First-principles data

Within HSE06, K3PO4 (Pnma) is found to have a calculated VBM–CBM gap of 5.82 eV.
Within HSE06, rhombohedral Ca₁₆Y₃₁CoO₆₄ (R3̄m) is found to have a calculated VBM–CBM gap of 4.56 eV.
triclinic As₆S₅ (P1) was studied in r2SCAN+rVV10, where its calculated VBM–CBM gap equals 1.80 eV.
triclinic Cu₂Ga₃Al₃TeS₉ (P1) was studied in HSE06, where its calculated VBM–CBM gap equals 2.89 eV.
Cs3LuAs2 (Ibam) was studied in HSE06, where its calculated VBM–CBM gap equals 1.15 eV.
Within r²SCAN, ZnBeGe2N4 (Pc) is found to have a calculated VBM–CBM gap of 3.06 eV.
monoclinic Sr₄GeTe₂ (Cc) was studied in HSE06, where its calculated VBM–CBM gap equals 1.25 eV.
orthorhombic KSc₃S₅ (Pnma) was studied in HSE06, where its calculated VBM–CBM gap equals 2.05 eV.
tetragonal BeAl₂Ge₂O₈ (I4₁/acd) was studied in r²SCAN, where its calculated VBM–CBM gap equals 4.43 eV.
Within HSE06, orthorhombic ZnBe₂S₃ (Cmc2₁) is found to have a calculated VBM–CBM gap of 4.71 eV.
Within HSE06, BiHf16Ti5O44 (P1) is found to have a calculated VBM–CBM gap of 2.19 eV.
OsAsP (Pmn21) was studied in r2SCANh, where its calculated VBM–CBM gap equals 1.37 eV.